Simulation summary

crystal; space group; system; measured; theory; remark; result
Ba2ZnCu; P4/mmm; on the lattice of Ba2AuCu; -; rev-vdW-DF2; doubtful; mean Fermi velocity 3.628 10⁵ m/s
LaCrO4; I4_1/a; -; -; MACE-MPA-0 (machine-learned potential); -; bulk modulus 119 GPa
ordered MgIn1.5Ga0.5O4; R-3m; (11-20)-plane biaxial strain: -3.6%, cell clamped out of plane; -; HSEsol+SOC; -; computed smallest direct gap 3.949 eV
BiSbTe2Br2; Pm; -; -; rVV10; -; lowest optical phonon at the zone centre (negative if imaginary) 47.06 cm⁻¹
CuAu-type AgInS2; -; -; AgInS2 (chalcopyrite, I-42d): band gap 1.9 eV; DFT-LDA; doubtful: the gap is so narrow that the bands may be crossed or inverted; computed smallest direct gap 0.045 eV
CuAgSe4O10; P-1; -; -; r²SCAN+D3(BJ); -; "hole mass (harmonic mean over directions) 2.591 m_e; largest spin moment on one atom 0.610 μB; energy of mixing from AgSe2O5 and CuSe2O5 in the C2/c structure 0.995 meV/atom"
Sr2Mg3O5; Immm; -; -; hybrid DFT (HSE06); -; lowest optical phonon at the zone centre (negative if imaginary) -102.3 cm⁻¹
ordered HgS0.375Se0.625; R3m; -; -; Stillinger-Weber (force field); -; lowest optical phonon at the zone centre (negative if imaginary) 17.67 cm⁻¹
Ba2SiO4; Fddd; at the lattice parameters of Sr2SiO4; unstrained Ba2SiO4 (Pnma): refractive index 1.83 (at 589 nm, greatest principal value); HSE06+BSE; -; refractive index at 589 nm with excitons 1.865
wurtzite AlP; -; P = 1.5 GPa; -; DFT (PBEsol); -; volume 20.1 Å³ per atom
ordered Ba0.5Sr0.5HfO3; Imm2; -; -; HISS; -; mean electron mass 0.55 electron masses
ScTaO4; I-4m2; -; -; DFT (PBEsol); -; "elastic constant C13 123.9 GPa; elastic constant C33 188.8 GPa; elastic constant C44 32.40 GPa; Poisson's ratio (Hill average) 0.358; longitudinal speed of sound in a polycrystal 6.407 km/s; transverse speed of sound in a polycrystal 3.010 km/s"
Rb4IrO4; C2/m; -; -; MACE-MPA-0 (machine-learned potential); -; lowest optical phonon at the zone centre (negative if imaginary) 69.54 cm⁻¹
ZrTa2Ru3; P4/mmm; -; -; r²SCAN+SOC; -; volume 16.4 Å³ per atom
ordered HfGe0.5Si0.5O4; C2/m; -; -; r²SCAN+rVV10; -; computed smallest direct gap 2.248 eV
LaAuOS; Cmme; -; -; WC; -; "transverse speed of sound in a polycrystal 1.948 km/s; elastic Debye temperature 244.5 K"
HfAgNiAl; P6_3mc; -; -; MACE-MPA-0 (machine-learned potential); -; "elastic constant C44 52.08 GPa; Poisson's ratio (Hill average) 0.320; longitudinal speed of sound in a polycrystal 4.622 km/s; transverse speed of sound in a polycrystal 2.380 km/s; elastic Debye temperature 311.6 K"
SrMgAg2Si2; P-3m1; -; -; DFT-LDA; -; density of states within about 0.2 eV of the Fermi level 0.381 states/eV per atom
Li2LaAlO4; I-42m; (110)-plane biaxial strain: +2.4%; -; DFT (r2SCAN); -; computed smallest direct gap 5.312 eV
YNbO4; I41/amd; -; -; r²SCAN+D3(BJ)-ATM; -; "lowest optical phonon at the zone centre (negative if imaginary) 81.66 cm⁻¹; mean electronic relative permittivity 3.778; long-wavelength refractive index (mean over directions) 1.944; birefringence (extraordinary less ordinary index) 0.146"
NiTi; P21/m; -; -; hybrid DFT (HSE06); -; "density of states within about 0.2 eV of the Fermi level 0.261 states/eV per atom; mean Fermi velocity 4.131 10⁵ m/s"
MoHgInF6; P312; -; -; DFT (PBEsol); -; energy of formation -1.94 eV per atom
BaSrCdB2O6; Cm; -; -; DFT (PBEsol); -; volume 12.8 Å³ per atom
Hf3ScTi4Sb4; I4mm; -; -; MACE-MPA-0 (machine-learned potential); -; energy of formation -0.57 eV per atom